Calculated properties

- orthorhombic SrRuAl₂ (space group Cmcm): DFT (PBEsol) lowest zone-center optical phonon frequency (negative if imaginary) 73.67 cm-1